## In3B2As5 [Imm2, no. 44]
PET-OMat-S+D3(BJ) (machine-learned potential) results
wavenumber of the lowest-lying optical phonon at the Brillouin zone centre (negative if imaginary): 34.16 1/cm

## OsPd5 [Cmmm, no. 65]
DFT-r2SCAN results
wavenumber of the lowest-lying optical phonon at the Brillouin zone centre (negative if imaginary): 120.7 1/cm

## LiGaSeS [I212121, no. 24], +1.5% (001) biaxial strain, out-of-plane dimension fixed
HSEsol results
wavenumber of the lowest-lying optical phonon at the Brillouin zone centre (negative if imaginary): 90.12 1/cm

## TiTe3 [P21/m]
DFT (LDA) results
wavenumber of the lowest-lying optical phonon at the Brillouin zone centre (negative if imaginary): 33.95 1/cm

## NaAlS2 [R-3m]
DFT-PBEsol results
remark: doubtful
wavenumber of the lowest-lying optical phonon at the Brillouin zone centre (negative if imaginary): 158.0 1/cm

## MgZrPdCu [F-43m, no. 216]
DFT-PBEsol results
wavenumber of the lowest-lying optical phonon at the Brillouin zone centre (negative if imaginary): 92.15 1/cm
e-ph coupling constant: 0.666
300 K electron mean free path: 3.077 nm

## BeHgZn2S4 [R3m, no. 160], ε_[1-100] = +0.75%, uniaxial
DFT-r2SCAN results
wavenumber of the lowest-lying optical phonon at the Brillouin zone centre (negative if imaginary): 28.37 1/cm
average high-frequency dielectric constant: 6.004
directionally averaged long-wavelength refractive index: 2.450

## WPd3 [I4/mmm, no. 139]
PET-OMAD-S (machine-learned potential) results
wavenumber of the lowest-lying optical phonon at the Brillouin zone centre (negative if imaginary): 129.6 1/cm

## Pb2Zn2SeSTe2 [Pm], on the lattice of Pb2Sn2SeSTe2
PET-MAD-S 1.6 (machine-learned potential) results
remark: doubtful: a control may not isolate what it is meant to, or may not be quite as described
wavenumber of the lowest-lying optical phonon at the Brillouin zone centre (negative if imaginary): 31.67 1/cm

## SnGe2Si5 [P3m1]
DFT-HSE06 results
wavenumber of the lowest-lying optical phonon at the Brillouin zone centre (negative if imaginary): 50.77 1/cm

## Ca2Rh3Li [R-3m, no. 166]
PET-OMat-S (machine-learned potential) results
wavenumber of the lowest-lying optical phonon at the Brillouin zone centre (negative if imaginary): 73.28 1/cm

## Cd2SnGeP4 [I-4, no. 82]
PET-MAD-S 1.6 (machine-learned potential) results
wavenumber of the lowest-lying optical phonon at the Brillouin zone centre (negative if imaginary): 62.49 1/cm
lattice thermal conductivity (κ_xx + κ_yy + κ_zz)/3 at 300 K: 13.67 W/mK
κ_ph(300 K) perpendicular to the c axis: 13.82 W/mK
lattice contribution to the c-axis thermal conductivity at 300 K: 13.37 W/mK
κ_l,avg (300 K, no isotope scattering): 14.32 W/mK

## TaNbP2 [Pmm2, no. 25], -1.5% (010) biaxial strain
DFT-r2SCAN results
wavenumber of the lowest-lying optical phonon at the Brillouin zone centre (negative if imaginary): 83.86 1/cm

## Hg3SSe2 [P3m1, no. 156], -2.4% [11-20] uniaxial strain, lateral dimensions fixed
Stillinger-Weber (force field) results
wavenumber of the lowest-lying optical phonon at the Brillouin zone centre (negative if imaginary): 22.73 1/cm

## CuCdScS3 [Cm, no. 8], fixed CuCdGaS3 cell
DFT-PBEsol results
wavenumber of the lowest-lying optical phonon at the Brillouin zone centre (negative if imaginary): 10.35 1/cm

## SiGe [Imm2, no. 44]
DFT-PBEsol results
wavenumber of the lowest-lying optical phonon at the Brillouin zone centre (negative if imaginary): 98.34 1/cm
lattice thermal conductivity (κ_xx + κ_yy + κ_zz)/3 at 300 K: 48.93 W/mK
κ_l,avg (300 K, no isotope scattering): 55.41 W/mK

## Cs4Cu4Te3Se [Cm, no. 8], ε_[100] = -1.5%, uniaxial
DFT-PBEsol results
wavenumber of the lowest-lying optical phonon at the Brillouin zone centre (negative if imaginary): 14.45 1/cm
average high-frequency dielectric constant: 4.874
directionally averaged long-wavelength refractive index: 2.208

## Cd2MnS3 [P63mc], on the lattice of Cd2ZnS3
PET-OMat-S (machine-learned potential) results
wavenumber of the lowest-lying optical phonon at the Brillouin zone centre (negative if imaginary): 24.14 1/cm

## NiAs-type magnesium telluride [P63/mmc, no. 194], +1.5% (11-20) biaxial strain
DFT-r2SCAN results
wavenumber of the lowest-lying optical phonon at the Brillouin zone centre (negative if imaginary): 87.76 1/cm
average high-frequency dielectric constant: 7.581
directionally averaged long-wavelength refractive index: 2.753

## Co2MoSi3 [P-4m2, no. 115]
DFT-HSE06 results
wavenumber of the lowest-lying optical phonon at the Brillouin zone centre (negative if imaginary): 208.2 1/cm

## V4GaSn [P4/mmm]
SevenNet-l3i5 (machine-learned potential) results
wavenumber of the lowest-lying optical phonon at the Brillouin zone centre (negative if imaginary): 88.44 1/cm

## CdZn3S4 [Amm2], -1.6% biaxial strain in the (001) plane
DFT-PBEsol results
wavenumber of the lowest-lying optical phonon at the Brillouin zone centre (negative if imaginary): 45.85 1/cm
average high-frequency dielectric constant: 6.206
directionally averaged long-wavelength refractive index: 2.491

## Ta4W [R-3m, no. 166]
DFT-r2SCAN results
wavenumber of the lowest-lying optical phonon at the Brillouin zone centre (negative if imaginary): 129.0 1/cm

## CdAlBiTe [R3m, no. 160]
PET-OMAD-S (machine-learned potential) results
wavenumber of the lowest-lying optical phonon at the Brillouin zone centre (negative if imaginary): 31.04 1/cm
lattice thermal conductivity (κ_xx + κ_yy + κ_zz)/3 at 300 K: 5.437 W/mK
κ_ph(300 K) perpendicular to the c axis: 5.530 W/mK
lattice contribution to the c-axis thermal conductivity at 300 K: 5.252 W/mK
κ_l,avg (300 K, no isotope scattering): 5.498 W/mK